Computed values

compound; symmetry; case; functional; remark; result
adsorbate-free GaN(10-10) at an in-plane lattice strain of −3.0%; -; "reaction NH3(g) → NH2* + H* (dissociative adsorption; NH2 goes to the Ga atom and H to the N atom) at two bonded surface atoms (bare Ga and bare N), 1.24 nm² cell"; rev-vdW-DF2//r²SCAN+rVV10; r2SCAN+rVV10 missed its lab check on barriers; "barrier height referenced to the adsorbed state 0.92 eV; E_TS − E(separated reactants) -0.69 eV; backward reaction barrier 1.65 eV"
RuCp2 adsorbed on α-cristobalite SiO2(101) with 4.9 F per nm²; -; coverage 0.61 per nm², intact; CCSD(T)-corrected RPA+rSE//r²SCAN+rVV10; "not checked against measurements; the cluster correction is less sure than usual"; adsorption energy, negative when adsorption is favourable -0.37 eV
amorphous phase of InGaZnO4 (3 K/ps quench); -; "Ga atom (bonded to 5 O; to 4 O without the defect; 3.51 Å from the defect) at interstitial H (charge -1; as a hydroxyl; nearest metals Zn at 2.3 Å, Zn at 2.6 Å, Zn at 2.6 Å, In at 2.7 Å and Zn at 2.9 Å)"; r²SCAN; "not checked against measurements; a learned potential made the glass; metals trap two of the electrons, and in HSE06 such forms are almost never as stable as charge +1; includes a lasting rearrangement of the glass; without the cell's charged background, about 0.2 eV higher per unit of positive charge; with the core hole its sign may differ"; "initial-state ΔBE(Ga 1s) vs. the Ga mean in the defect-free film 0.18 eV; ΔE_B(Ga 1s, initial state) with respect to the same site in the defect-free cell 0.21 eV"
gaseous SiH2(NEtMe); -; name: (ethylmethylamido)dihydridosilicon; ωB97X-D3(BJ); -; "Si Hirshfeld charge 0.19 e; Hirshfeld charge q per single-atom H ligand on the central Si -0.08 e; Hirshfeld partial charge on the ethylmethylamino group -0.03 e; Hirshfeld atomic spin population of silicon 0.69; Hirshfeld spin population on each terminal H atom bonded to the central Si 0.06; NEtMe spin population (Hirshfeld) 0.19"
Ga-substituted m-phase ZrO2 (P21/c) with a Ga cation fraction of 6.25% and a compensating O-vacancy fraction of 1.56%; -; stress-free, one quasi-random Zr30Ga2O63 cell; r²SCAN+rVV10; not checked against measurements; "smallest of the three pseudocubic lattice parameters 5.138 Å; intermediate-length cell edge in the pseudocubic setting 5.183 Å; largest pseudocubic lattice parameter 5.318 Å"
tetragonal GeSi3; P-4m2, no. 115; Zn interstitial (Zn_i), an ordered alloy; HSE06; "a lower state may be missing; this method missed its lab check"; "ε(0/+) − E_v 0.51 eV; E_c − ε(0/+) 0.41 eV"
cubic Ir3Ta; Pm-3m, no. 221; (111) CTB; r²SCAN; not checked against measurements; fault energy per unit area 0.3 mJ/m²
beta-Ga2O3; C2/m, no. 12; Mg dopant on a Ga site (MgGa), octahedral Ga site, charge -1, no free-carrier scattering, 1e20 defects/cm³; HSE06 (partly with r²SCAN force constants) + T-matrix and Boltzmann transport; "the same calculation in r2SCAN missed its lab check on dopants that give free carriers; the defect's scattering is probably a little low"; "average phonon-defect scattering rate at 1.5 THz due to force-constant changes only 0.15 ns⁻¹; average phonon-defect scattering rate at 2 THz due to force-constant changes only 0.70 ns⁻¹; average phonon-defect scattering rate at 3 THz due to force-constant changes only 3.2 ns⁻¹; average phonon-defect scattering rate at 4 THz due to force-constant changes only 11 ns⁻¹; average phonon-defect scattering rate at 6 THz due to force-constant changes only 17 ns⁻¹"
the reaction cyclo[C(CH2CH3)CH2CH2CH2CHCH]* → cyclo[C(CH2CH3)CH2CH2CHCHCH]* + H* on Mo(321); -; -; harmonic transition-state theory on optB88-vdW//rev-vdW-DF2; the same calculation in rev-vdW-DF2 missed its lab check on barriers; "log10(k_1/s⁻¹), forward step, T = 200 °C 6.7; log10(k_1/s⁻¹), forward step, T = 300 °C 7.7; log10(k_1/s⁻¹), forward step, T = 400 °C 8.5; lg(k_rev/s⁻¹) at 300 °C, site-normalised, unit coverages 3.3"
Cl substituting for Mo at the (112)[1-10] symmetric tilt grain boundary in C11b MoSi2; -; 4.89 solute atoms per nm²; r²SCAN + Landauer transport; "this method missed its lab check on pure metals' clean boundaries; the solute changed the boundary's structure; may not be converged; sensitive to the cell, as the crystal has few channels"; "additional specific resistance due to the solute 56.2 fΩ m²; resistance–area product (RA) 71.1 fΩ m²; mean probability of electron backscattering at the interface 90.2 %; Landauer conductance per unit cross-sectional area 0.01270 ×10¹⁵ S/m²"
SiOₓ (amorphous, x = 1.5, cell formula Si44O66); -; reaction Si-O + H2O → Si-OH + H-O of one molecule with one Si-O bond, lowest found in a search over such bonds; PBE0-D3(BJ) on r²SCAN+rVV10 geometries; "the same calculation in r2SCAN+rVV10 missed its lab check on reaction energies; the glass is a bond-switching model"; E(product) − E(empty glass) − E(free molecule) -0.34 eV
self-adatom on the (210) surface of face-centered cubic rhodium; -; in a larger cell of 180 sites, ideal cut; PBEsol; "not checked against measurements; this ideal face wouldn't be stable in equilibrium"; ΔE_f (bulk reference) -0.04 eV
gas-phase dissociative ionization e⁻ + TaCl4(OMe) → TaCl4 + OCH3⁺ (rearranged) + 2 e⁻; -; -; PBE0-D3(BJ)//ωB97X-D3(BJ); not checked against measurements; thermochemical threshold at 0 K 11.29 eV
second transition state for Ge–O bond cleavage in GeCl3-OGeH3 (GeO2 cluster model) by HCl in aqueous solution; -; "3 further explicit waters, etchant at 1 mol/L, its parts already together, associative path; at this point: H transfer"; B3LYP-D4/C-PCM; -; "Ge–O_LG distance (LG: leaving group) 1.929 Å; unsigned wavenumber of the imaginary mode 548 cm-1"
the gas-phase dissociative ionization e⁻ + C5Me5 → C9H12⁺ (SMILES CC1=C(C)C(C)=C(C)[C]1) + CH3 + 2 e⁻; -; parent molecule: pentamethylcyclopentadienyl radical; PBE0-D3(BJ)//ωB97X-D3(BJ); "not checked against measurements; a ground state's spin is unsure"; thermochemical threshold at 0 K 11.50 eV
RuSi; Pm-3m; jump of one host Si atom into a neighboring Si vacancy, 2.91 Å jump with fractional vector 1, 0, 0; PBEsol; not checked against measurements; energy barrier E_b 1.97 eV
SiH3OC(CH3)(CHC(CH3)(O)) surface species on Ir(211); -; -; rev-vdW-DF2; "this method missed its lab check; a lower, chelated state may have been missed; some starts fell apart, so it may be short-lived"; "surface binding energy of the adsorbate, E_b (negative if bound) -2.82 eV; formation energy with CH4(g), H2O(g), SiH4(g) and H2(g) as reference species 2.33 eV"
orthorhombic YNiGe2; Cmcm, no. 63; r2SCAN structure, axes a < c < b; r²SCAN + Boltzmann transport with a constant relaxation time; "this method missed its lab check on Hall coefficients for a constant mean free path; a component's sign depends on the scattering that is assumed"; "ordinary R_H at 295 K (H ∥ a, low-field limit, negative if electron-like) 4.89 ×10⁻¹⁰ m³/C; ordinary R_H at 295 K (H ∥ b, low-field limit, negative if electron-like) 0.355 ×10⁻¹⁰ m³/C; R_H (ordinary, B → 0, B ∥ c, T = 295 K, negative if electron-like) 1.10 ×10⁻¹⁰ m³/C; direction-averaged ordinary low-field Hall coefficient R_H at 295 K (negative for electrons) 2.12 ×10⁻¹⁰ m³/C"
hexagonal MoC; P-6m2, no. 187; Co in solid solution, rich limits set by the pure elements or spontaneous vacancies, ignoring other compounds; r²SCAN; not checked against measurements; "activation energy for interstitial diffusion at equilibrium under Mo-rich conditions, referenced to the most stable site 4.74 eV; activation energy for interstitial diffusion at equilibrium under C-rich conditions, referenced to the most stable site 5.16 eV"
gaseous InMe2(iPr); -; name: isopropyldimethylindium; binary-encounter-Bethe (BEB) theory on Hartree-Fock orbitals with an ωB97M-V threshold; not checked against measurements; "maximum total electron-impact ionization cross section 18.6 Å²; peak position of the electron-impact ionization cross section 74 eV"
gas-phase dissociative electron attachment e⁻ + ZnEt(NMe2) → ZnEt⁻ + NMe2; -; -; PBE0-D3(BJ)//ωB97X-D3(BJ); not checked against measurements; thermochemical threshold at 0 K 2.04 eV
neutral complex [TaO(C2HO4)(C2O4)(H2O)2] in water; -; "pentagonal bipyramidal, singlet, ligand bound by 4 carboxyl O, protonated at carboxyl O; ligand, in any protonation state: oxalate"; ωB97M-V/SMD//B3LYP-D4 with no outer waters; -; "ε_HOMO -10.386 eV; LUMO energy (may be a diffuse state) -0.176 eV; ΔE_solv (continuum model) -290.9 kJ mol⁻¹; electric dipole moment 25.42 D"
isolated system of one neutral nickel atom and one neutral yttrium atom; -; lowest electronic state found, spin-unrestricted; scalar-relativistic r²SCAN; -; "2M_S at R = 0.6 Å 3; 2M_S at R = 0.7 Å 1; 2M_S at R = 0.8 Å 1; 2M_S at R = 0.9 Å 1; 2M_S at R = 1 Å 1; 2M_S at R = 1.1 Å 1"
In-Ga-Zn oxide (amorphous, 2:1:2 metal atomic ratio); -; "Zn atom (bonded to 4 O; 3.62 Å from the defect) at an O vacancy holding two H (charge 0; as two H on metals; the missing O was bonded to 3 In and 1 Ga; nearest metals Ga at 1.9 Å, In at 2.3 Å, In at 2.6 Å, In at 2.6 Å and Ga at 3.3 Å)"; r²SCAN; "not checked against measurements; a learned potential made the glass; with the core hole its sign may differ"; "initial-state ΔBE(Zn 1s) vs. the Zn mean in the defect-free film 0.18 eV; ΔE_B(Zn 1s, initial state) with respect to the same site in the defect-free cell -0.16 eV"